Simulation summary

| Crystal | Case | Functional | Remark | Change in harmonic vibrational wavenumber when magnesium-26 replaces magnesium-24 in the defect center [cm^-1] |
|---|---|---|---|---|
| 4H-SiC | Mg–Sc complex (MgSi–ScSi), 4H polytype, charge -1, Cs symmetry, local vibrational mode: the highest of 3, mostly of atoms other than the defect's Mg, in a phonon gap | r2SCAN | its lab check passed, but had no case like this; the ground state's spin is unsure | -1.1 |